{"formula": "bare (100) face of copper", "case": "reaction aniline → C6H6N* + H* (by C-H scission), surface cell area 1.01 nm²", "xc": "r2SCAN+rVV10", "C–H separation at the saddle point for the bond that breaks [Å]": 1.65, "minimum possible magnitude of the transition state's imaginary frequency [cm^-1]": 1093}
{"formula": "bare Mo(110)", "case": "reaction Ru(EtCp)2 → C14H17Ru* + H* (by C-H scission; Ru(EtCp)2 = bis(ethylcyclopentadienyl)ruthenium), 1.12 nm² cell", "xc": "r2SCAN+rVV10", "remark": "crowded by its periodic images", "C–H separation at the saddle point for the bond that breaks [Å]": 1.41, "minimum possible magnitude of the transition state's imaginary frequency [cm^-1]": 655, "ZPE(TS) − ZPE(separated reactants) [eV]": -0.38}
{"formula": "Si(001) 2×1 surface without co-adsorbates", "case": "reaction CH3* + H* → CH4(g) (recombinative desorption) at the two atoms of one dimer (Si-CH3 and Ge-H), 2.36 nm² supercell", "xc": "r2SCAN+rVV10", "remark": "other bonds change too; the surface rearranged as it relaxed", "transition-state interatomic distance of the C–H bond made in the reaction [Å]": 1.46, "transition-state interatomic distance of the Si–C bond broken in the reaction [Å]": 2.09, "transition-state interatomic distance of the Ge–H bond broken in the reaction [Å]": 2.01, "lower bound on the imaginary mode frequency at the first-order saddle point [cm^-1]": 1182}
{"formula": "H/GaN(0001)", "case": "reaction Ga(CH3)3(g) + H* → Ga(CH3)2* + CH4(g) (exchange with a surface group; the molecule's C atom bonds to the surface group's H atom, and the rest of the molecule stays on the surface) at a surface Ga atom, three out of four top-layer atoms carry H, 1.05 nm² simulation cell", "xc": "r2SCAN+rVV10", "remark": "other bonds change too", "transition-state interatomic distance of the C–H bond made in the reaction [Å]": 1.31, "transition-state interatomic distance of the Ga–C bond broken in the reaction [Å]": 2.22, "transition-state interatomic distance of the Ga–H bond broken in the reaction [Å]": 2.07, "lower bound on the imaginary mode frequency at the first-order saddle point [cm^-1]": 884}
{"formula": "bare Ru(0001)", "case": "reaction Mo(cht)(CO)3 → C10H7MoO3* + H* (by C-H scission; Mo(cht)(CO)3 = tricarbonyl(cycloheptatriene)molybdenum), 1.01 nm² cell", "xc": "r2SCAN+rVV10", "C–H separation at the saddle point for the bond that breaks [Å]": 1.58, "minimum possible magnitude of the transition state's imaginary frequency [cm^-1]": 832, "ZPE(TS) − ZPE(separated reactants) [eV]": -0.32}
{"formula": "bare TiN(100) slab", "case": "reaction aniline → C6H6N* + H* (by C-H scission, on the surface's metal atoms), surface cell area 1.16 nm²", "xc": "r2SCAN+rVV10", "C–H separation at the saddle point for the bond that breaks [Å]": 1.63, "minimum possible magnitude of the transition state's imaginary frequency [cm^-1]": 794, "ZPE(TS) − ZPE(separated reactants) [eV]": -0.16}
{"formula": "bare (110) face of tungsten", "case": "reaction SiMe3(NHSiMe3) → C6H18NSi2* + H* (by C-H scission; SiMe3(NHSiMe3) = hexamethyldisilazane), surface cell area 1.13 nm²", "xc": "r2SCAN+rVV10", "C–H separation at the saddle point for the bond that breaks [Å]": 1.32, "minimum possible magnitude of the transition state's imaginary frequency [cm^-1]": 583, "ZPE(TS) − ZPE(separated reactants) [eV]": -0.15}
{"formula": "bare (111) face of platinum", "case": "reaction BuSH → C4H9S* + H* (by C-H scission; BuSH = butanethiol), surface cell area 1.07 nm²", "xc": "r2SCAN+rVV10", "remark": "its electronic state is in doubt", "C–H separation at the saddle point for the bond that breaks [Å]": 1.51, "minimum possible magnitude of the transition state's imaginary frequency [cm^-1]": 964}
{"formula": "Si(100)-(2×1):H with one H per dimer atom", "case": "etch step (*Si)2(*SiH)CH + HCl(g) → (*Si)(*SiH)CH2 + *SiCl (HCl breaking the C-Si back bond; C in place of the reacting Si atom), cell area 1.18 nm²", "xc": "r2SCAN+rVV10", "C-H distance at the transition state (a bond that the reaction forms) [Å]": 1.26, "Si-Cl distance at the transition state (a bond that the reaction forms) [Å]": 2.84, "hydrogen–chlorine separation in the transition state for the bond that breaks [Å]": 1.79, "carbon–silicon separation in the transition state for the bond that breaks [Å]": 2.32, "lower-bound value of the transition structure's imaginary frequency [cm^-1]": 470}